Simulation summary

We ran r²SCAN+rVV10 on cubic Ca3Cl3P and found that its mean Bader charge (Ca) is 1.52 e, its mean Bader charge (P) is -2.02 e and its mean Bader charge (Cl) is -0.85 e.
When AcO2SSc [No. 99] is calculated with DFT (r2SCAN), the mean Bader charge (Sc) is 2.04 e, the mean Bader charge (Ac) is 2.18 e, the mean Bader charge (O) is -1.41 e and the mean Bader charge (S) is -1.40 e.
When F12MnMo2 [No. 2] is calculated with r²SCAN+U+rVV10, the mean Bader charge (Mn) is 1.72 e, the mean Bader charge (Mo) is 2.99 e and the mean Bader charge (F) is -0.64 e.
When Fe7V6 [No. 166] is calculated with DFT (r2SCAN), the mean Bader charge (V) is 0.71 e and the mean Bader charge (Fe) is -0.61 e.
We ran DFT (r2SCAN) on MoCr2B4 [Immm] and found that its mean Bader charge (Mo) is 1.05 e, its mean Bader charge (Cr) is 0.91 e and its mean Bader charge (B) is -0.72 e.
We ran DFT (r2SCAN) on MgO6Rh2Ru [No. 146] and found that its mean Bader charge (Mg) is 1.76 e, its mean Bader charge (Rh) is 1.37 e, its mean Bader charge (Ru) is 1.83 e and its mean Bader charge (O) is -1.06 e.
We ran DFT (r2SCAN) on LaYMg2Ag4 [R-3m] and found that its mean Bader charge (La) is 1.43 e, its mean Bader charge (Y) is 1.63 e, its mean Bader charge (Mg) is 1.40 e and its mean Bader charge (Ag) is -1.47 e.
When AgS4Y6 [No. 63] is calculated with DFT (r2SCAN), the mean Bader charge (Ag) is -2.40 e, the mean Bader charge (Y) is 1.55 e and the mean Bader charge (S) is -1.73 e.